Calculated properties

HSE06 with spin–orbit coupling gives valence-band holes in orthorhombic Ca2NbO3N (space group Cmc2_1) a Seebeck coefficient at 600 K and a carrier concentration of 1e+18 cm⁻³ of 843 μV/K, a Seebeck coefficient at 600 K and a carrier concentration of 1e+19 cm⁻³ of 645 μV/K, a Seebeck coefficient at 600 K and a carrier concentration of 1e+20 cm⁻³ of 447 μV/K and a Seebeck coefficient at 600 K and a carrier concentration of 1e+21 cm⁻³ of 250 μV/K.

HSE06 with spin–orbit coupling gives conduction-band electrons in orthorhombic CsCuZrSe3 (space group Cmcm) a Seebeck coefficient at 600 K and a carrier concentration of 1e+18 cm⁻³ of -672 μV/K, a Seebeck coefficient at 600 K and a carrier concentration of 1e+19 cm⁻³ of -474 μV/K, a Seebeck coefficient at 600 K and a carrier concentration of 1e+20 cm⁻³ of -277 μV/K and a Seebeck coefficient at 600 K and a carrier concentration of 1e+21 cm⁻³ of -83 μV/K.

r2SCAN with spin–orbit coupling predicts that valence-band holes in orthorhombic BaCa2PdO5 (space group Immm) (remark: The undoped crystal's own electrons and holes change the coefficient by 10 μV/K or more up to 10²⁰ per cm³ at 300 K, up to 10²¹ at 600 K and up to 10²¹ at 900 K, and the second set's often at heavier doping and lower temperature too. Those values, of which some even have their sign reversed, hang on the overlap, and on giving electrons and holes the same relaxation time. r2SCAN can close a real gap. HSE06 gives these bands a gap of 1.29 eV) has a Seebeck coefficient at 600 K and a carrier concentration of 1e+18 cm⁻³ of -136 μV/K, a Seebeck coefficient at 600 K and a carrier concentration of 1e+19 cm⁻³ of -134 μV/K, a Seebeck coefficient at 600 K and a carrier concentration of 1e+20 cm⁻³ of -112 μV/K and a Seebeck coefficient at 600 K and a carrier concentration of 1e+21 cm⁻³ of 72 μV/K.

r2SCAN with spin–orbit coupling predicts that valence-band holes in orthorhombic Cu2HgSnS4 (space group Pmn2_1) (remark: The undoped crystal's own electrons and holes change the coefficient by 10 μV/K or more up to 10¹⁹ per cm³ at 300 K, up to 10²⁰ at 600 K and up to 10²⁰ at 900 K, and the second set's often at heavier doping and lower temperature too. Those values, of which some even have their sign reversed, hang on the gap, and on giving electrons and holes the same relaxation time. r2SCAN usually makes a gap too narrow. HSE06 gives these bands a gap of 0.74 eV) has a Seebeck coefficient at 600 K and a carrier concentration of 1e+18 cm⁻³ of -74 μV/K, a Seebeck coefficient at 600 K and a carrier concentration of 1e+19 cm⁻³ of -24 μV/K, a Seebeck coefficient at 600 K and a carrier concentration of 1e+20 cm⁻³ of 226 μV/K and a Seebeck coefficient at 600 K and a carrier concentration of 1e+21 cm⁻³ of 124 μV/K.

HSE06 with spin–orbit coupling predicts that valence-band holes in tetragonal Mg2TiRh5B2 (space group P4/mbm) has a Seebeck coefficient at 600 K and a carrier concentration of 1e+18 cm⁻³ of 1 μV/K, a Seebeck coefficient at 600 K and a carrier concentration of 1e+19 cm⁻³ of 1 μV/K, a Seebeck coefficient at 600 K and a carrier concentration of 1e+20 cm⁻³ of 1 μV/K and a Seebeck coefficient at 600 K and a carrier concentration of 1e+21 cm⁻³ of -1 μV/K.

r2SCAN with spin–orbit coupling predicts that electrons in Sr3TeSe2 (space group P-3m1) has a Seebeck coefficient at 600 K and a carrier concentration of 1e+18 cm⁻³ of -578 μV/K, a Seebeck coefficient at 600 K and a carrier concentration of 1e+19 cm⁻³ of -381 μV/K, a Seebeck coefficient at 600 K and a carrier concentration of 1e+20 cm⁻³ of -193 μV/K and a Seebeck coefficient at 600 K and a carrier concentration of 1e+21 cm⁻³ of -58 μV/K.

r2SCAN with spin–orbit coupling predicts that conduction-band electrons in orthorhombic Ag5PS4Cl2 (space group Amm2) has a Seebeck coefficient at 600 K and a carrier concentration of 1e+18 cm⁻³ of -414 μV/K, a Seebeck coefficient at 600 K and a carrier concentration of 1e+19 cm⁻³ of -223 μV/K and a Seebeck coefficient at 600 K and a carrier concentration of 1e+20 cm⁻³ of -76 μV/K.

HSE06 with spin–orbit coupling gives holes in MgHg2S3 (space group Cmc21) a Seebeck coefficient at 600 K and a carrier concentration of 1e+18 cm⁻³ of 680 μV/K, a Seebeck coefficient at 600 K and a carrier concentration of 1e+19 cm⁻³ of 482 μV/K, a Seebeck coefficient at 600 K and a carrier concentration of 1e+20 cm⁻³ of 288 μV/K and a Seebeck coefficient at 600 K and a carrier concentration of 1e+21 cm⁻³ of 123 μV/K.

HSE06 with spin–orbit coupling gives conduction-band electrons in monoclinic SrAgScS3 (space group P2_1/m) a Seebeck coefficient at 600 K and a carrier concentration of 1e+18 cm⁻³ of -532 μV/K, a Seebeck coefficient at 600 K and a carrier concentration of 1e+19 cm⁻³ of -336 μV/K, a Seebeck coefficient at 600 K and a carrier concentration of 1e+20 cm⁻³ of -153 μV/K and a Seebeck coefficient at 600 K and a carrier concentration of 1e+21 cm⁻³ of -37 μV/K.

r2SCAN with spin–orbit coupling gives valence-band holes in orthorhombic antimony sulfobromide (SbSBr) (space group Pnma) a Seebeck coefficient at 600 K and a carrier concentration of 1e+18 cm⁻³ of 712 μV/K, a Seebeck coefficient at 600 K and a carrier concentration of 1e+19 cm⁻³ of 514 μV/K, a Seebeck coefficient at 600 K and a carrier concentration of 1e+20 cm⁻³ of 322 μV/K and a Seebeck coefficient at 600 K and a carrier concentration of 1e+21 cm⁻³ of 161 μV/K.

HSE06 with spin–orbit coupling predicts that electrons in Sr(NH2)2 (space group I41/amd) has a Seebeck coefficient at 600 K and a carrier concentration of 1e+18 cm⁻³ of -487 μV/K, a Seebeck coefficient at 600 K and a carrier concentration of 1e+19 cm⁻³ of -292 μV/K and a Seebeck coefficient at 600 K and a carrier concentration of 1e+20 cm⁻³ of -120 μV/K.

HSE06 with spin–orbit coupling gives conduction-band electrons in tetragonal ordered LiTa0.5Nb0.5O3 (space group P4mm) a Seebeck coefficient at 600 K and a carrier concentration of 1e+18 cm⁻³ of -613 μV/K, a Seebeck coefficient at 600 K and a carrier concentration of 1e+19 cm⁻³ of -415 μV/K, a Seebeck coefficient at 600 K and a carrier concentration of 1e+20 cm⁻³ of -220 μV/K and a Seebeck coefficient at 600 K and a carrier concentration of 1e+21 cm⁻³ of -51 μV/K.

HSE06 with spin–orbit coupling predicts that valence-band holes in orthorhombic MgScO(BO3) (space group Pnma) has a Seebeck coefficient at 600 K and a carrier concentration of 1e+18 cm⁻³ of 762 μV/K, a Seebeck coefficient at 600 K and a carrier concentration of 1e+19 cm⁻³ of 564 μV/K, a Seebeck coefficient at 600 K and a carrier concentration of 1e+20 cm⁻³ of 366 μV/K and a Seebeck coefficient at 600 K and a carrier concentration of 1e+21 cm⁻³ of 172 μV/K.

r2SCAN with spin–orbit coupling predicts that conduction-band electrons in orthorhombic HfGeTe4 (space group Cmc2_1) (remark: The undoped crystal's own electrons and holes change the coefficient by 10 μV/K or more up to 10¹⁸ per cm³ at 600 K and up to 10¹⁹ at 900 K, and the second set's often at heavier doping and lower temperature too. Those values hang on the gap, and on giving electrons and holes the same relaxation time. r2SCAN usually makes a gap too narrow. HSE06 gives these bands a gap of 0.64 eV) has a Seebeck coefficient at 600 K and a carrier concentration of 1e+18 cm⁻³ of -262 μV/K, a Seebeck coefficient at 600 K and a carrier concentration of 1e+19 cm⁻³ of -382 μV/K, a Seebeck coefficient at 600 K and a carrier concentration of 1e+20 cm⁻³ of -208 μV/K and a Seebeck coefficient at 600 K and a carrier concentration of 1e+21 cm⁻³ of -69 μV/K.

r2SCAN with spin–orbit coupling predicts that valence-band holes in monoclinic YTa3O9 (space group P2_1/m) has a Seebeck coefficient at 600 K and a carrier concentration of 1e+18 cm⁻³ of 810 μV/K, a Seebeck coefficient at 600 K and a carrier concentration of 1e+19 cm⁻³ of 612 μV/K, a Seebeck coefficient at 600 K and a carrier concentration of 1e+20 cm⁻³ of 414 μV/K and a Seebeck coefficient at 600 K and a carrier concentration of 1e+21 cm⁻³ of 217 μV/K.

HSE06 gives conduction-band electrons in trigonal neodymium oxyselenide (Nd2O2Se) (space group P-3m1) a Seebeck coefficient at 600 K and a carrier concentration of 1e+18 cm⁻³ of -578 μV/K, a Seebeck coefficient at 600 K and a carrier concentration of 1e+19 cm⁻³ of -381 μV/K, a Seebeck coefficient at 600 K and a carrier concentration of 1e+20 cm⁻³ of -193 μV/K and a Seebeck coefficient at 600 K and a carrier concentration of 1e+21 cm⁻³ of -63 μV/K.